r2SCAN run on Co15Zn7CeLiS32 (No. 160) finished: atomic volume = 16.2 Å^3/atom
r2SCAN run on copper niobium oxide (CuNbO4) (No. 109) finished: atomic volume = 10.8 Å^3/atom
r2SCAN+rVV10 run on calcium lead cadmium fluoride (CaPbCdF6) (No. 129) finished: atomic volume = 14.3 Å^3/atom
HSE06 run on Al5Mg2Ba2LiN8 (No. 2) finished: atomic volume = 12.4 Å^3/atom
PBEsol run on Sn6CrGe6Te13 (No. 1) finished: atomic volume = 27.9 Å^3/atom
r2SCAN run on calcium zinc titanium oxide (CaZn3Ti4O12) (No. 204) finished: atomic volume = 10.3 Å^3/atom
HSE06 run on Mg2Ge3O8 (No. 212) finished: atomic volume = 10.8 Å^3/atom
r2SCAN run on scandium tantalum carbide (Sc2Ta3C5) (No. 12) finished: atomic volume = 11.5 Å^3/atom
r2SCAN+rVV10 run on LiSn2O6H3 (No. 8) finished: atomic volume = 10.0 Å^3/atom
r2SCAN run on palladium boride (Pd5B) (No. 14) finished: atomic volume = 13.8 Å^3/atom
r2SCAN+rVV10 run on ZnInO(PO4) (Pnnm) finished: atomic volume = 13.2 Å^3/atom
r2SCAN+rVV10 run on B5AsP4 (No. 119) finished: atomic volume = 12.0 Å^3/atom
r2SCAN run on lithium nickel aluminum bromide (LiNiAlBr6) (No. 2) finished: atomic volume = 29.5 Å^3/atom
HSE06 run on Lu2MnRhO6 (P-1) finished: atomic volume = 10.9 Å^3/atom
r2SCAN run on bismuth hafnium nitride (Bi2Hf4N3) (No. 164) finished: atomic volume = 17.1 Å^3/atom
r2SCAN+rVV10 run on cesium lithium barium arsenide (CsLi3Ba4As3) (No. 187) finished: atomic volume = 36.1 Å^3/atom
r2SCAN+U run on titanium niobium oxide (TiNb2O7) (No. 12) finished: atomic volume = 13.4 Å^3/atom
r2SCAN run on Zr9Na2C6O6 (No. 12) finished: atomic volume = 13.4 Å^3/atom
r2SCAN run on CaHf2SiO7 (Cmcm) finished: atomic volume = 10.8 Å^3/atom
HSEsol run on AlZn4Cd11PTe15 (No. 8) finished: atomic volume = 31.4 Å^3/atom
r2SCAN+rVV10 run on Li4ZnGe2Te3S4 (Cc) finished: atomic volume = 23.6 Å^3/atom
r2SCAN run on Ba2HfZrN4 (P4/nmm) finished: atomic volume = 18.1 Å^3/atom
r2SCAN+rVV10 run on bismuth aluminum sulfide (BiAlS3) (No. 6) finished: atomic volume = 23.7 Å^3/atom
PBEsol run on Ti2ReAl (Fm-3m) finished: atomic volume = 15.1 Å^3/atom